We ran r²SCAN on ilmenite magnesium titanium trioxide and found that its number of 3d electrons per titanium atom in filled states is 2.0, its band center ε_3d − E_VBM of occupied Ti states is -2.64 eV, its number of 2p electrons per oxygen atom in filled states is 5.1 and its band center ε_2p − E_VBM of occupied O states is -1.85 eV.
We ran r²SCAN on Al2CaGeO6 (C2/c, #15) and found that its number of 2p electrons per oxygen atom in filled states is 5.2 and its band center ε_2p − E_VBM of occupied O states is -2.44 eV.
When Cs3CuF9Zn2 (C2/m, #12) is calculated with r2SCAN+U, the number of 2p electrons per fluorine atom in filled states is 5.8 and the band center ε_2p − E_VBM of occupied F states is -2.33 eV.
When CaInSe4Yb (Pnma, #62) is calculated with r2SCAN+rVV10, the number of 5d electrons per ytterbium atom in filled states is 1.9, the number of 4f electrons per ytterbium atom in filled states is 13.3, the band center ε_4f − E_VBM of occupied Yb states is -1.44 eV, the number of 5s electrons per indium atom in filled states is 1.0, the band center ε_5s − E_VBM of occupied In states is -5.64 eV and the number of 5p electrons per indium atom in filled states is 1.6.
We ran r²SCAN on Ti3V3Ge5 (C2/m) and found that its number of 3d electrons per titanium atom in filled states is 3.0, its occupied Ti 3d band center relative to the Fermi level is -1.92 eV, its number of 3d electrons per vanadium atom in filled states is 4.0, its occupied V 3d band center relative to the Fermi level is -1.89 eV, its number of 4s electrons per germanium atom in filled states is 1.4 and its occupied Ge 4s band center relative to the Fermi level is -9.35 eV.
We ran r²SCAN on AlB2H7O13P2 (C2/c, #15) and found that its number of 3p electrons per aluminum atom in filled states is 0.7, its band center ε_3p − E_VBM of occupied Al states is -4.97 eV, its number of 1s electrons per hydrogen atom in filled states is 0.4, its band center ε_1s − E_VBM of occupied H states is -6.65 eV, its number of 2p electrons per boron atom in filled states is 1.1 and its band center ε_2p − E_VBM of occupied B states is -6.24 eV.
When In2Pd8Sc (C2/m, #12) is calculated with r²SCAN, the number of 3d electrons per scandium atom in filled states is 1.6, the occupied Sc 3d band center relative to the Fermi level is -2.85 eV, the number of 4d electrons per palladium atom in filled states is 9.4, the occupied Pd 4d band center relative to the Fermi level is -2.80 eV, the number of 5s electrons per indium atom in filled states is 1.1 and the occupied In 5s band center relative to the Fermi level is -6.40 eV.
We ran r²SCAN on CInIrY2 (P4/mmm, #123) and found that its number of 5p electrons per indium atom in filled states is 2.3, its occupied In 5p band center relative to the Fermi level is -2.38 eV, its number of 2p electrons per carbon atom in filled states is 3.3 and its occupied C 2p band center relative to the Fermi level is -4.31 eV.
We ran r²SCAN on Ag2BInSe4 (I-4, #82) and found that its number of 4d electrons per silver atom in filled states is 9.9, its band center ε_4d − E_VBM of occupied Ag states is -3.35 eV, its number of 5s electrons per indium atom in filled states is 1.1, its band center ε_5s − E_VBM of occupied In states is -6.23 eV, its number of 5p electrons per indium atom in filled states is 1.6 and its number of 2p electrons per boron atom in filled states is 2.3.
We ran r²SCAN on CuMgPdZr (F-43m, #216) and found that its number of 4d electrons per zirconium atom in filled states is 3.3, its occupied Zr 4d band center relative to the Fermi level is -2.23 eV, its number of 4d electrons per palladium atom in filled states is 9.3, its occupied Pd 4d band center relative to the Fermi level is -3.63 eV, its number of 3d electrons per copper atom in filled states is 9.7 and its occupied Cu 3d band center relative to the Fermi level is -3.19 eV.
We ran r²SCAN on AlO5TiY (Pbam, #55) and found that its number of 4d electrons per yttrium atom in filled states is 1.1, its band center ε_4d − E_VBM of occupied Y states is -2.48 eV, its number of 3p electrons per aluminum atom in filled states is 0.6, its band center ε_3p − E_VBM of occupied Al states is -3.49 eV, its number of 3d electrons per titanium atom in filled states is 2.0 and its band center ε_3d − E_VBM of occupied Ti states is -3.00 eV.
When In3Sn3Sr2 (Pmmm, #47) is calculated with r²SCAN, the number of 5s electrons per indium atom in filled states is 1.4, the occupied In 5s band center relative to the Fermi level is -4.86 eV, the number of 5p electrons per indium atom in filled states is 2.0, the occupied In 5p band center relative to the Fermi level is -2.66 eV, the number of 5s electrons per tin atom in filled states is 1.6 and the occupied Sn 5s band center relative to the Fermi level is -6.80 eV.
We ran r²SCAN on BaIr2Ga2B (P4/mmm) and found that its number of 4p electrons per gallium atom in filled states is 2.3, its occupied Ga 4p band center relative to the Fermi level is -3.60 eV, its number of 2p electrons per boron atom in filled states is 2.4 and its occupied B 2p band center relative to the Fermi level is -5.41 eV.
We ran r²SCAN on Ni3Ti2Zr3 (P63/mcm, #193) and found that its number of 4d electrons per zirconium atom in filled states is 3.1, its occupied Zr 4d band center relative to the Fermi level is -1.86 eV, its number of 3d electrons per titanium atom in filled states is 3.0, its occupied Ti 3d band center relative to the Fermi level is -1.60 eV, its number of 3d electrons per nickel atom in filled states is 8.7 and its occupied Ni 3d band center relative to the Fermi level is -2.42 eV.
When Pd2SnTe (P21/c, #14) is calculated with r²SCAN, the number of 5s electrons per tellurium atom in filled states is 1.8, the occupied Te 5s band center relative to the Fermi level is -12.02 eV, the number of 5p electrons per tellurium atom in filled states is 4.2 and the occupied Te 5p band center relative to the Fermi level is -3.83 eV.
We ran r²SCAN on Ge2Ni2Tb (I4/mmm, #139) and found that its number of 5d electrons per terbium atom in filled states is 2.2, its occupied Tb 5d band center relative to the Fermi level is -2.80 eV, its number of 3d electrons per nickel atom in filled states is 8.9, its occupied Ni 3d band center relative to the Fermi level is -2.07 eV, its number of 4s electrons per germanium atom in filled states is 1.4 and its occupied Ge 4s band center relative to the Fermi level is -9.39 eV.
We ran r2SCAN+rVV10 on C13H14CoN2O8S2 (P-1, #2) and found that its number of 2p electrons per carbon atom in filled states is 2.7, its band center ε_2p − E_VBM of occupied C states is -5.65 eV, its number of 2p electrons per oxygen atom in filled states is 4.9, its band center ε_2p − E_VBM of occupied O states is -4.68 eV, its number of 3p electrons per sulfur atom in filled states is 1.4 and its band center ε_3p − E_VBM of occupied S states is -7.85 eV.
When AgF11Te2 (Ima2, #46) is calculated with r²SCAN, the number of 2p electrons per fluorine atom in filled states is 5.5 and the band center ε_2p − E_VBM of occupied F states is -5.12 eV.
When C13H8AgF3N4O3S2 (P-1, #2) is calculated with r2SCAN+rVV10, the number of 2p electrons per fluorine atom in filled states is 5.1 and the band center ε_2p − E_VBM of occupied F states is -6.55 eV.
When GaRh5Ti2 (Pbam, #55) is calculated with r²SCAN, the number of 4p electrons per gallium atom in filled states is 2.4 and the occupied Ga 4p band center relative to the Fermi level is -3.54 eV.
When Cu5F8 (C2/m, #12) is calculated with r2SCAN+U, the number of 3d electrons per copper atom in filled states is 9.4, the band center ε_3d − E_VBM of occupied Cu states is -2.92 eV, the number of 2p electrons per fluorine atom in filled states is 5.7 and the band center ε_2p − E_VBM of occupied F states is -5.13 eV.
When C9H8Cl3NO2 (P-1, #2) is calculated with r2SCAN+rVV10, the number of 2p electrons per carbon atom in filled states is 2.6, the band center ε_2p − E_VBM of occupied C states is -5.81 eV, the number of 1s electrons per hydrogen atom in filled states is 0.6, the band center ε_1s − E_VBM of occupied H states is -6.27 eV, the number of 2p electrons per oxygen atom in filled states is 4.5 and the band center ε_2p − E_VBM of occupied O states is -5.46 eV.
We ran r²SCAN on AsCrMn2N (I-42m, #121) and found that its number of 3d electrons per chromium atom in filled states is 4.8, its occupied Cr 3d band center relative to the Fermi level is -2.49 eV, its number of 3d electrons per manganese atom in filled states is 5.5, its occupied Mn 3d band center relative to the Fermi level is -3.46 eV, its number of 4s electrons per arsenic atom in filled states is 1.7 and its occupied As 4s band center relative to the Fermi level is -11.91 eV.
When Hf3V8Zr (P3m1, #156) is calculated with r²SCAN, the number of 5d electrons per hafnium atom in filled states is 3.1, the occupied Hf 5d band center relative to the Fermi level is -1.29 eV, the number of 4d electrons per zirconium atom in filled states is 3.2, the occupied Zr 4d band center relative to the Fermi level is -1.25 eV, the number of 3d electrons per vanadium atom in filled states is 3.9 and the occupied V 3d band center relative to the Fermi level is -1.19 eV.
We ran r²SCAN on zeta-Cu10Sn3 (P63/m, #176) and found that its number of 3d electrons per copper atom in filled states is 9.8, its occupied Cu 3d band center relative to the Fermi level is -3.45 eV, its number of 5s electrons per tin atom in filled states is 1.5, its occupied Sn 5s band center relative to the Fermi level is -8.34 eV, its number of 5p electrons per tin atom in filled states is 3.4 and its occupied Sn 5p band center relative to the Fermi level is -4.14 eV.
When Br4O3Rb10 (I4/mmm, #139) is calculated with r2SCAN+rVV10, the number of 4p electrons per rubidium atom in filled states is 6.0, the band center ε_4p − E_VBM of occupied Rb states is -11.84 eV, the number of 2p electrons per oxygen atom in filled states is 5.4, the band center ε_2p − E_VBM of occupied O states is -0.60 eV, the number of 4p electrons per bromine atom in filled states is 5.7 and the band center ε_4p − E_VBM of occupied Br states is -4.25 eV.
We ran r²SCAN on LaSc4Cu5 (P4/mmm) and found that its number of 3d electrons per copper atom in filled states is 9.7 and its occupied Cu 3d band center relative to the Fermi level is -3.30 eV.
We ran r2SCAN+rVV10 on AsPSnSr2 (P21/m, #11) and found that its number of 5s electrons per tin atom in filled states is 1.5, its band center ε_5s − E_VBM of occupied Sn states is -7.21 eV, its number of 5p electrons per tin atom in filled states is 2.6, its number of 4s electrons per arsenic atom in filled states is 1.7, its band center ε_4s − E_VBM of occupied As states is -10.43 eV and its number of 4p electrons per arsenic atom in filled states is 4.2.
When NiSiY (P-6m2, #187) is calculated with r²SCAN, the number of 4d electrons per yttrium atom in filled states is 2.0, the occupied Y 4d band center relative to the Fermi level is -2.39 eV, the number of 3d electrons per nickel atom in filled states is 8.9, the occupied Ni 3d band center relative to the Fermi level is -2.00 eV, the number of 3p electrons per silicon atom in filled states is 3.2 and the occupied Si 3p band center relative to the Fermi level is -2.65 eV.
When GaGeHf4 (I422, #97) is calculated with r²SCAN, the number of 4s electrons per germanium atom in filled states is 1.2, the occupied Ge 4s band center relative to the Fermi level is -8.98 eV, the number of 4p electrons per germanium atom in filled states is 3.0 and the occupied Ge 4p band center relative to the Fermi level is -3.07 eV.
We ran r²SCAN on CsRb2BO3 (Pmmn) and found that its number of 2p electrons per oxygen atom in filled states is 5.2 and its band center ε_2p − E_VBM of occupied O states is -2.04 eV.
When IrLa4S2Te (P2/m, #10) is calculated with r2SCAN+rVV10, the number of 5s electrons per tellurium atom in filled states is 1.5, the occupied Te 5s band center relative to the Fermi level is -11.92 eV, the number of 5p electrons per tellurium atom in filled states is 4.3, the occupied Te 5p band center relative to the Fermi level is -3.66 eV, the number of 3p electrons per sulfur atom in filled states is 4.6 and the occupied S 3p band center relative to the Fermi level is -4.24 eV.